crystal	functional	remark	energy relative to the P31c structure [meV/atom]
β-silicon nitride	r²SCAN	doubtful: it includes the strain energy of another functional's geometry	-3.37